Calculated properties

Task: estimate the r²SCAN result for Zn17FeW18N36 in C2/m.
Answer: theoretical density 11.68 g/cm^3, decomposition energy (negative if stable) 44 meV atom⁻¹ and energy of cohesion 5.20 eV/atom